Simulation summary

Calculations on the reaction SiMe3(NHSiMe3) → SiMe3* + NHSiMe3* (SiMe3(NHSiMe3) = hexamethyldisilazane) on pristine Cu(111) (0.88 nm² cell) with r2SCAN+rVV10 (remark: crowded by its periodic images) yield a q_Bader of the reacting Si atom at the transition state of 2.47 e and a q_Bader of the reacting N atom at the transition state of -1.71 e.